DFT results

TaRuCoIn (P4mm), on the lattice of TaRuCoAl by PBE -> density of states within about 0.2 eV of the Fermi level 0.475 states/eV per atom, mean Fermi velocity 2.640 10⁵ m/s, Drude plasma energy (mean over directions) 3.292 eV, Drude plasma energy (in the basal plane) 3.938 eV, resistivity times mean free path, ρλ (mean over directions) 16.31 10⁻¹⁶ Ω m², resistivity times mean free path, ρλ (in the basal plane) 11.29 10⁻¹⁶ Ω m²
orthorhombic Cd₂Ge₂SSeTe₂ (Pmm2) by r2SCAN -> density of states within about 0.2 eV of the Fermi level 0.012 states/eV per atom
In (Pm-3m) by PBEsol -> density of states within about 0.2 eV of the Fermi level 0.531 states/eV per atom
fcc Ru by RPBE -> density of states within about 0.2 eV of the Fermi level 1.136 states/eV per atom, mean Fermi velocity 6.551 10⁵ m/s, shear modulus (Hill average) 182.6 GPa, Young's modulus (Hill average) 452.5 GPa, elastic constant C11 452.2 GPa, elastic constant C12 207.0 GPa; vs measured: Ru (P63/mmc): shear modulus = 172 GPa; Ru (hcp, P63/mmc): Young's modulus = 413.8 GPa
HfSnSe₄, two-dimensional (2D) nanosheet, uniaxial Δa/a0 = +1%, with a the shortest lattice vector by LDA -> density of states within about 0.2 eV of the Fermi level 0.228 states/eV per atom
hexagonal Cu₂Si (P6₃/mmc), 6 GPa by LDA -> density of states within about 0.2 eV of the Fermi level 0.271 states/eV per atom
monoclinic Nb₅VN₃ (Cm), (001) in-plane biaxial strain of +1.5%, no out-of-plane cell relaxation by RPBE -> density of states within about 0.2 eV of the Fermi level 0.477 states/eV per atom
Zr2HfCN2 (P3m1) by PBEsol -> density of states within about 0.2 eV of the Fermi level 0.283 states/eV per atom